| Compound | Symmetry | Case | Theory | Result |
|---|---|---|---|---|
| ordered Hf<sub>0.75</sub>Zr<sub>0.25</sub> | #25 | lattice fixed to that of Sc<sub>3</sub>Zr | DFT (r2SCAN) | bulk resistivity at room temperature 39 μΩ cm |
| AlTiTa | #129 | - | SG4 | formation enthalpy -0.1 eV/atom |
| TaMo<sub>2</sub>Mn | #71 | - | MACE-MPA-0 (machine-learned potential) | formation enthalpy 0.0 eV/atom |
| K2TiO3 | Imm2 | - | DFT (r2SCAN) | softest optical mode frequency at q = 0 (negative if unstable) 118.6 1/cm; orientation-averaged phonon thermal conductivity at 300 K 4.605 W m-1 K-1; average lattice thermal conductivity of the isotopically pure crystal at 300 K 4.621 W m-1 K-1 |